Simulation summary

When a Ga atom (neighbours O at 1.84, 1.86, 1.86, 1.94 and 2.10 Å; nearest metal Ga at 2.87 Å; 4.7 Å from the defect) at an O vacancy with one H 2.9 Å away (charge 0; as H on metal; the missing O was bonded to 3 Ga; the metals nearest to the vacant site are Ga at 1.4 Å, Ga at 1.8 Å, Ga at 2.6 Å, Ga at 3.4 Å and Ga at 3.5 Å) in Ga₂O₃ in the amorphous phase is calculated with HSE06 on r2SCAN geometries (remark: not checked against measurements; a learned potential made the glass; this method's Ga and In couplings were 30 to 70% too small in two measured radicals; the isotropic part lacks core polarization; this form is never the stable one in HSE06), the a_iso for ⁶⁹Ga is 58.2 MHz, the gallium-69 principal hyperfine value of least magnitude is 55.3 MHz, the gallium-69 principal hyperfine parameter A of intermediate magnitude is 55.5 MHz and the ⁶⁹Ga HFC tensor principal value of greatest magnitude is 63.7 MHz.
We ran LAK on r2SCAN geometries on a Ga atom (neighbours O at 1.87, 1.89, 1.95 and 2.00 Å; nearest metal Ga at 2.68 Å; 3.56 Å from the defect) at an O vacancy holding one H (charge 0; as H on metal; the missing O was bonded to 1 Ga and 3 Zn; nearest metals Zn at 1.5 Å, Ga at 2.0 Å, Zn at 2.5 Å, Ga at 3.1 Å and Zn at 3.1 Å) in amorphous In-Ga-Zn-O (In:Ga:Zn = 1:3:6) (remark: not checked against measurements; a learned potential made the glass; the isotropic part lacks core polarization; this form is never the stable one in HSE06) and found that its a_iso for ⁶⁹Ga is 306 MHz, its gallium-69 principal hyperfine value of least magnitude is 272 MHz, its gallium-69 principal hyperfine parameter A of intermediate magnitude is 274 MHz and its ⁶⁹Ga HFC tensor principal value of greatest magnitude is 374 MHz.